optB86b-vdW predicts that trigonal Zr₃PtSe₈ in P3̄m1 (at 1.5 GPa) has a mean density of states in a window of roughly ±0.4 eV centred on EF of 0.190 states/eV per atom.
r²SCAN-L gives half-Heusler AuCaBi (remark: doubtful: the result may have an error that comes from the set-up or the analysis) a mean density of states in a window of roughly ±0.4 eV centred on EF of 0.228 states/eV per atom.